iron(II,III) oxide (Fd-3m), under 5 GPa pressure / LDA / net moment: 0.86 μB/atom; vs observed: Fe3O4 (magnetite, Fd-3m) at ambient pressure: saturation moment per atom 0.586 μB (0 K)
InMnGaF6 (P312), +3% biaxial strain in the (0001) plane / PBEsol+U / net moment: 0.56 μB/atom
copper niobate (P-1) / TASK (remark: not the ground state) / net moment: 0.11 μB/atom
TiCoIrAl (Pmmm) / PBEsol+SOC / net moment: 0.21 μB/atom
Ti5Co (P4/mmm) / r²SCAN / net moment: 0.06 μB/atom
NiCo (Fddd) / GGA-PBEsol (remark: doubtful: it relaxed to a cell whose proportions differ from the given one's by over 8%) / net moment: 1.15 μB/atom; vs observed: Co0.5Ni0.5 (alloy, fcc, Fm-3m): saturation moment per atom 1.173 μB (298 K)
ScRhNi2 (P4/mmm) / r²SCAN / net moment: 0.28 μB/atom
CoNi3Ag2 (P2/m), lattice fixed to that of CoNi3Cu2 / HSE / net moment: 0.71 μB/atom
Ni7Al (I4/mmm) / GGA-PBEsol / net moment: 0.32 μB/atom
Co2Ni3Ag (P4/mmm), (001)-plane biaxial strain: +0.75% / r²SCAN / net moment: 0.99 μB/atom
In3Cr2NiO6 (C2/m) / r²SCAN (remark: not the ground state) / net moment: 0.59 μB/atom
tau-manganese aluminum (P4/mmm), under uniaxial strain of +1% in the [100] direction, other dimensions fixed / BEEF-vdW / net moment: 1.18 μB/atom